Calculations on the (11-20) surface of Pb4CdS3Se2 (R3m) (8.3 Å film) with EV93 yield an electron affinity of 2.55 eV.
Calculations on the (001) face of RbBS3 (#14) (11.2 Å film) with HSE06 yield a surface energy of 0.31 J/m2.
With r2SCAN, we obtain for a Nb dopant on a Te site (NbTe) in a sheet of ZrTeS4 (1 in 6) a substitution energy of -3.28 eV.
With HSE06, we obtain for LaHfAu2Ga2 (#187) (remark: doubtful: it includes the strain energy of another functional's geometry) an energy of formation of -0.72 eV/atom.
With r2SCAN, we obtain for Ni substituting for Cu in 3R β-CuCNS (R3m) (1 in 8) a lattice constant a of 3.759 Å, a lattice constant c of 16.39 Å, a mean distance from the doped site to its nearest neighbour of 1.856 Å and a change in volume per atom of -1.379 %.
With r2SCAN, we obtain for a Nb dopant on a Ti site (NbTi) in Zr3Ti3Ge2P (#189) (1 in 9) a density of states within about 0.4 eV of the Fermi level of 0.447 states/eV per atom.
Calculations on a Cu dopant on a Zn site (CuZn) (site 3 of 3) in CdZn6O7 (#44) (1 in 12) with DD-PBE0 yield a calculated widest gap near the Fermi level of 2.089 eV, a calculated gap between filled and empty levels of 2.089 eV, a net spin moment of the cell of 1 μB and a largest spin moment on one atom of 0.736 μB.
With HSE06, we obtain for the (010) face of NbCoAs (#62) (5.6 Å film) a calculated band gap of 0.00 eV.
With HSE12s, we obtain for the (110) face of Zr3Ni2Si4 (#12) (10.8 Å film) a work function of 3.65 eV.
Calculations on a Zn dopant on a Co site (ZnCo) in Ir2CoNi (#139) (11.1% Zn) with PBEsol yield a density of states within about 0.4 eV of the Fermi level of 1.448 states/eV per atom, a spin polarisation near the Fermi level of -1.87 % and a largest spin moment on one atom of 0.866 μB.
Calculations on the (100) face of SnHg3S4 (#121) (15.0 Å film) with HSE06 yield a calculated smallest direct gap of 1.043 eV.
Calculations on the (010) face of Sr2CdTeO6 (#12) (5.7 Å film) with SevenNet-0+D3(BJ) (machine-learned potential) yield a surface energy of 1.13 J/m2.